Formula & Symmetry & System & Theory & Mean atomic volume [Å³/atom] \\
\hline
Sr$_{2}$TiNbO$_{6}$ & P4/mmm, #123 & under biaxial strain of +1.2% in the (110) plane & MACE-MPA-0 (machine-learned potential) & 13 \\